ZrWS5 in Pmn2_1, no. 31 by r²SCAN+rVV10 -> volume 19.9 Å³/atom
Sb2As2Se3 in R-3m, no. 166 by optB86b-vdW -> net magnetic moment 0.00 μB/atom
K2Ca2NClF2 in R-3m, no. 166 by r²SCAN -> density 2.71 g/cm³, energy above competing phases 76 meV/atom, cohesive energy 4.06 eV/atom
Ba5TbTe3 in P6_3/mmc, no. 194 by r²SCAN -> density 4.41 g/cm³, energy above competing phases 306 meV/atom, states at Fermi level 0.51 per eV per atom
BaMn3Se4 in Cmcm, no. 63 by r²SCAN -> formation energy -1.21 eV/atom
Pd5Te in C2/m, no. 12 by isotropic Eliashberg theory in r²SCAN -> superconducting temperature by isotropic Eliashberg theory in r2SCAN 0.0 K; vs lab value: Pd5Te (phase not stated): superconducting temperature 0.4 K
Na4MgWO6 in C2 by r²SCAN+rVV10 -> shear modulus 66 GPa, Young's modulus 161 GPa
MgSb5 in P-3m1, no. 164 by r²SCAN+rVV10 -> volume 29.7 Å³/atom
GaSe in I-4, no. 82, (112) surface by r²SCAN+rVV10 -> surface energy 0.45 J/m2
MnTiGeO6 in Pmn21 by r²SCAN+U -> formation energy -2.35 eV/atom
C14 Laves phase NbFe2 in P63/mmc by r²SCAN+rVV10 -> shear modulus 95 GPa, Young's modulus 243 GPa
SnNbO3 in Fd-3m by r²SCAN+rVV10 -> density 5.94 g/cm³, energy above competing phases 158 meV/atom, cohesive energy 5.97 eV/atom, states at Fermi level 0.41 per eV per atom